AlGa4Sb5 (R3m, rhombohedral), interstitial H (H_i); DD-RSH-CAM; trap level Et − Ev (+1/−1) 0.32 eV; trap depth Ec − Et (+1/−1) 0.75 eV
α-quartz O2Si, C atom occupying an O lattice site neighboring an Al atom occupying a Si lattice site (C_O–Al_Si); r²SCAN (remark: Al_Si–C_O(-1) is lower with its parts further apart); trap level Et − Ev (−1/−2) 5.18 eV
As2CuGa3Se2 (P-4m2, tetragonal), As monovacancy (V_As); DD-RSH-CAM (remark: further charges may be stable); trap level Et − Ev (+1/−1) 0.66 eV; trap depth Ec − Et (+1/−1) 0.62 eV
O12Sc2W3 (Pbcn, orthorhombic), Sc-on-W antisite (Sc_W), site 8d at 0.14 0.4 0.38; r2SCAN with HSE06 band edges (remark: further charges may be stable); trap level Et − Ev (+3/+2) 0.36 eV; trap depth Ec − Et (+3/+2) 5.39 eV
RhSbS3 (Pnma), Rh on Sb's site; HSE06; acceptor ionization energy (0/−1) 0.42 eV; trap depth Ec − Et (0/−1) 0.83 eV; trap level Et − Ev (−1/−2) 1.02 eV; trap depth Ec − Et (−1/−2) 0.22 eV
Rb2Zn2AsP (P-6m2), As on Zn's site, site 1c at 1/3 2/3 0; HSE06 (remark: further charges may be stable); acceptor ionization energy (0/−1) 0.96 eV; trap depth Ec − Et (0/−1) 0.22 eV
AsGeSe (C2/m, monoclinic), I atom occupying a Se lattice site (I_Se); HSE06; trap level Et − Ev (+1/0) 0.77 eV; donor ionization energy (+1/0) 0.31 eV; acceptor ionization energy (0/−1) 1.02 eV; trap depth Ec − Et (0/−1) 0.06 eV
barytocalcite BaC2CaO6, interstitial O (O_i); r2SCAN with HSE06 band edges (remark: further charges may be stable); trap level Et − Ev (0/−2) 2.39 eV; trap depth Ec − Et (0/−2) 4.34 eV
stannite Cu2GeS4Zn (I-42m, tetragonal), Zn-on-Ge antisite (Zn_Ge); HSE06 (remark: further charges may be stable); trap level Et − Ev (−1/−2) 0.64 eV; trap depth Ec − Et (−1/−2) 1.00 eV
Ge-I, substitutional Ga dopant neighboring a substitutional Ga dopant (Ga_Ge–Ga_Ge); HSE06; acceptor ionization energy (0/−1) 0.04 eV; trap level Et − Ev (−1/−2) 0.22 eV
Be3Te4Zn (P-43m, cubic), interstitial Be (Be_i); r2SCAN with HSE06 band edges (remark: further charges may be stable); trap level Et − Ev (+2/+1) 0.96 eV; trap depth Ec − Et (+2/+1) 1.75 eV; trap level Et − Ev (+1/0) 1.39 eV; donor ionization energy (+1/0) 1.32 eV
α-quartz GeO2, Y atom occupying a Ge lattice site neighboring an Y atom occupying a Ge lattice site (Y_Ge–Y_Ge); HSE06 (remark: Y_Ge–Y_Ge(-2) is lower with its parts further apart; Y_Ge–Y_Ge(-2) may not be converged); trap level Et − Ev (0/−2) 3.27 eV; trap depth Ec − Et (0/−2) 2.28 eV